{"formula": "GaRuV2", "sg": "Immm", "xc": "DFT (r2SCAN)", "magnetization M [μB/atom]": 0.00}